the gas-phase reaction BMe3 + HF → BMe2F + CH4 was studied in PBE0-D3(BJ) (remark: not checked against measurements; the barrier from the reactants' complex may be much higher), where its enthalpy of activation at 298 K (one step, relative to separated reactants) equals 64.2 kJ mol⁻¹ and its single-step activation entropy from isolated reactants at T = 298 K, p = 1 bar equals -154 J/(mol K). Within B3LYP-D4/C-PCM, the intermediate in the aqueous cleavage of the Si-C bond of Si(OH)3-CH2SiH3 (a cluster model of SiC or SiCO) by HF2⁻ (6 further explicit waters, etchant at 1 mol/L, associative path; at this point: adduct) is found to have a distance between the central Si and the leaving C of 1.879 angstrom, a Si–F bond distance (new bond) of 1.780 angstrom and an entering group–reaction centre–leaving group bond angle of 91 deg. Within r2SCAN, As on Si's site in 3C-SiC in F-43m (charge +1) is found to have an As self-force constant (same in all directions) of 28.6 eV/Å². the gas-phase reaction SiH2(NHtBu)2 → Si(NHtBu)2 + H2 was studied in transition-state theory on CCSD(T)//PBE0-D3(BJ) (remark: not checked against measurements), where its log10 k∞ (s⁻¹) at 200 °C equals -19.5, its log10 k∞ (s⁻¹) at 300 °C equals -13.7 and its log10 k∞ (s⁻¹) at 400 °C equals -9.7. The N<sub>As</sub>–O<sub>As</sub> center in gallium arsenide (GaAs) (charge +1, atom: Ga with 1 N at 1.97 Å and 2 As at 2.45 Å, 2.0 Å from the defect) was studied in r2SCAN, where its QTAIM atomic charge of Ga in the ground state equals 0.88 e and its change in Ga Bader charge relative to the perfect crystal equals 0.21 e. TiCl<sub>4</sub> adsorbed on the fluorinated wurtzite ZnO(10-10) surface with a surface F density of 11.9 nm⁻² (coverage 0.75 per nm², reacted: split into TiCl3 (on F, O and Zn) and Cl (on Zn), 1 Ti-Cl bond opened) was studied in ωB97M-V//r2SCAN+rVV10 (remark: not checked against measurements; the surface is metastable, as it has a lower form; other products may be lower), where its reactive chemisorption energy, gas-phase reference (negative = exothermic) equals -2.22 eV. Within rev-vdW-DF2, *SiBr<sub>2</sub>I → *SiBrI + *Br on Mo<sub>5</sub>Si<sub>3</sub>(110) (Si-terminated) (remark: this method missed its lab check; the saddle has no imaginary mode on a rigid slab) is found to have an E<sub>a</sub> from the adsorbed reactant of 0.39 eV. Within harmonic transition-state theory on optB88-vdW//rev-vdW-DF2, RhH(CO)<sub>2</sub>* + H* → Rh(CO)<sub>2</sub>* + H<sub>2</sub>* on RhAl(110) (Al/Rh termination) (remark: the same calculation in rev-vdW-DF2 missed its lab check on barriers) is found to have a log10 of the forward rate constant in s⁻¹ at 200 °C, per site at unit coverages of -6.1, a log10 of the forward rate constant in s⁻¹ at 300 °C, per site at unit coverages of -2.4, a log10 of the forward rate constant in s⁻¹ at 400 °C, per site at unit coverages of 0.2 and a common logarithm of the rate constant of the back reaction in s⁻¹ per site, at 300 °C and unit coverages of -1.5. intermetallic Zr<sub>5</sub>Al<sub>4</sub> in P6<sub>3</sub>/mcm, no. 193 (structure optimized with r2SCAN) was studied in HSE06 + Boltzmann transport with a constant relaxation time (remark: the same calculation in r2SCAN missed its lab check on Hall coefficients for a constant mean free path; so anisotropic that a polycrystal's value can lie far from the mean), where its initial slope dρ_H/dB of the ordinary Hall resistivity for B ∥ a at 295 K (negative if electron-like) equals -2.28 ×10⁻¹⁰ m³/C, its ordinary weak-field Hall coefficient at 295 K with the field along the c axis (negative for electron-like carriers) equals 11.8 ×10⁻¹⁰ m³/C and its orientation-averaged normal Hall coefficient at 295 K (low field, negative for n-type conduction) equals 2.40 ×10⁻¹⁰ m³/C. the gas-phase dissociation IrF3(OH)⁻ → IrF3⁻ + OH was studied in ωB97M-V//ωB97X-D3(BJ) (remark: not checked against measurements; a ground state's spin is unsure), where its dissociation energy D_0 equals 4.10 eV. the reaction Ir(EtCp)(cod)* → Ir(cod)* + (EtCp)* on Ir(111) precovered with 3.7 NH per nm² (1.61 nm² cell, cod: 1,5-cyclooctadiene) was studied in harmonic transition-state theory on optB88-vdW//rev-vdW-DF2 (remark: the same calculation in rev-vdW-DF2 missed its lab check on clean surfaces' barriers; the search may have missed a lower arrangement of the layer; any barrier to entering the layer is left out; the saddle is mainly another motion than the bond's breaking; may be too fast, as any rise to the separated fragments isn't counted), where its decadic logarithm of the reactive sticking coefficient at 300 °C in the absence of blocking by the layer equals -5.1. an isolated neutral Cu–Hf atom pair (lowest electronic state found, interaction energy divided by the bare nuclear Coulomb repulsion) was studied in scalar-relativistic r2SCAN (remark: not checked against measurements), where its Coulomb screening factor for atoms 0.8 Å apart equals 0.0107 and its Coulomb screening factor for atoms 0.9 Å apart equals 0.00701. Within HSE06, a Sb<sub>Al</sub> center in gallium aluminum nitride (GaAl<sub>7</sub>N<sub>8</sub>) in Cm, no. 8 (chemically ordered alloy, 4b site, 4 N neighbors, mean bond length 1.89 Å) is found to have a shortest Sb–N bond length, q = +2 of 1.96 angstrom, an off-center displacement of Sb (charge state +2) of 0.01 angstrom, a shortest Sb–N bond length, q = +1 of 2.03 angstrom, an off-center displacement of Sb (charge state +1) of 0.14 angstrom, a shortest Sb–N bond length, q = 0 of 2.06 angstrom and an off-center displacement of Sb (charge state 0) of 0.08 angstrom. O at an interstitial site in amorphous In-Ga-Zn oxide (In:Ga:Zn = 2:1:3 at. ratio) (at a site where it rests at charge 0 as a peroxide ion, with O bonded to Zn at 1.95 Å, Zn at 1.97 Å, Zn at 2.43 Å, and O bonded to Zn at 1.95 Å, In at 2.22 Å) was studied in HISS (remark: a learned potential made the glass; not checked against measurements, and a related check on crystals missed; a single hole may be bound too weakly; one site in one model; a lower form of another sort isn't counted), where its trap depth E<sub>c</sub> − E<sub>t</sub> (-1/0) equals -0.10 eV, its trap depth E<sub>c</sub> − E<sub>t</sub> (-2/-1) equals 2.03 eV, its trap level E<sub>t</sub> − E<sub>v</sub> (-1/0) equals 3.25 eV and its trap level E<sub>t</sub> − E<sub>v</sub> (-2/-1) equals 1.12 eV. The reaction HfCl4 → HfCl4* (between the inhibitors) at a full inhibitor layer of trimethoxy(propyl)silane (bound by Si(nPr)(OMe)3 + H* → SiC5H13O2* + CH4O; 2.0 per nm²) on non-crystalline TiO<sub>2</sub> with 4.1 surface OH groups per square nanometer (lateral cell area 1.46 nm², under 10 Pa of gas) was studied in transition-state theory on rev-vdW-DF2//r2SCAN+rVV10 (remark: not checked against measurements; from a constrained structure, not a true saddle; one patch of a glass that a learned potential made; the product can fall back, so it assumes a further step that takes 1 s; the top may be a constrained point on the way into the layer; with estimated vibrations), where its log10 of the net turnover frequency in s⁻¹ at 150 °C, neglecting competing reactions equals 1.2, its log10 of the net turnover frequency in s⁻¹ at 250 °C, neglecting competing reactions equals -0.3 and its log10 of the net turnover frequency in s⁻¹ at 350 °C, neglecting competing reactions equals -2.5. Within PBE0-D3(BJ), gaseous CuCp2 is found to have a molecular dipole moment of 0.00 D, an ε<sub>HOMO</sub> of -5.58 eV, a computed HOMO-LUMO energy gap of 2.68 eV, a zero point energy of 434.2 kJ mol⁻¹, a S⦵(298 K) of 433 J/(mol K) and a wavenumber of the strongest IR-active mode in the harmonic approximation of 749 cm⁻¹.